DFT results

Formula & Case & Theory & Remark & Result \\
\hline
non-crystalline In–Ga–Zn oxide with [In]:[Ga]:[Zn] = 1:2:1 & O atom (bonded to 2 Ga and 1 Zn; 3.15 Å from the defect) at an O vacancy (charge 0; the missing O was bonded to 1 In, 1 Ga and 1 Zn; nearest metals Ga at 1.7 Å, Zn at 1.7 Å, In at 2.9 Å, Ga at 3.1 Å and Ga at 3.2 Å) & HSE06 on r2SCAN geometries & such values missed their lab check; a learned potential made the glass; includes a lasting rearrangement of the glass & ¹⁷O C_Q 5.65 MHz \\
Ge(100)-2×1 surface saturated with H–Ge–Ge–OH dimers, all oriented the same way within a row & surface Ge atom (bonded to H and 2 Ge, and to O of the adsorbate; 1.5 Å below the adsorbate-free surface's top heavy atom) beside reacted N2O (split into N2 (with no bond to the surface) and O (on Ge)), coverage 0.78 per nm² & HSE06 ΔSCF on r2SCAN+rVV10 geometries & a 3p hole stands in for the 3d one; other products may be lower & Ge 3d5/2 core ionization energy (relative to the vacuum level of the surface with no adsorbate, calibrated using one experimental peak) 34.62 eV; Ge 3d5/2 BE shift from the substrate signal 0.67 eV \\
reaction C5H6* → C5H5* + H* on the Pt(111) surface & - & rev-vdW-DF2 & - & C-H bond length in the transition state (breaking bond) 1.65 Å; transition-state imaginary-mode wavenumber with immobile slab atoms, sign dropped 715 1/cm; q_Bader(ads) at the TS 0.21 e; zero-point vibrational energy correction to the forward reaction barrier -0.19 eV \\
Rh_i in amorphous CaMgSi2O6 & charge +1, Fermi level at mid-gap, mean over cells' lowest sites & DFT (r2SCAN) & not checked against measurements; a learned potential made the glass & dissolution energy relative to bulk Rh 2.66 eV; solution energy with a gas-phase Rh atom as reference -2.75 eV \\
reaction HI* → H* + I* on Si-terminated tetragonal MoSi2(112) precovered with 6.5 I per nm² & 1.24 nm² cell & harmonic transition-state theory on RPBE//rev-vdW-DF2 & the surface itself rearranges; the layer rearranges into a lower form than its reference; the layer rearranges into a higher form than its reference, and a lower one may exist; the layer has a lower arrangement that the search missed & log10 of the backward rate constant in site⁻¹ s⁻¹ at 300 °C and unit coverages 7.8 \\
polar orthorhombic (Pca21) Hf0.5Zr0.5O2 with Sr on 3.12% of the cation sites and compensating vacancies on 1.56% of the O sites & (001) film at -2% biaxial strain, one quasi-random Zr16Hf15SrO63 cell, lowest unconstrained path found for polarization reversal in 32 formula units & DFT (r2SCAN) & not checked against measurements & ferroelectric switching energy barrier 29.4 meV per formula unit \\
amorphous In-Ga-Zn oxide (In:Ga:Zn = 5:1:3) & O atom (bonded to 1 In and 3 Zn; 3.82 Å from the defect) at interstitial H (charge +1; as a hydroxyl; nearest metals In at 2.5 Å, Ga at 2.5 Å, Zn at 2.9 Å, In at 2.9 Å and In at 3.1 Å) & DFT (r2SCAN) & not checked against measurements; a learned potential made the glass; includes a lasting rearrangement of the glass; without the cell's charged background, about 0.2 eV higher per unit of positive charge; with the core hole its sign may differ & initial-state O 1s core-level shift (CLS) from the mean O binding energy in the defect-free film -0.03 eV; defect-induced initial-state shift in the O 1s binding energy of the same atom 0.01 eV \\
CHF3 adsorbate on a fluorinated anatase TiO2(101) slab with 5.2 nm⁻² terminal F and 5.2 nm⁻² bridging F & coverage 0.86 per nm², intact & r2SCAN+rVV10 & not checked against measurements & electronic adsorption energy ΔE_ads, exothermic negative -0.26 eV \\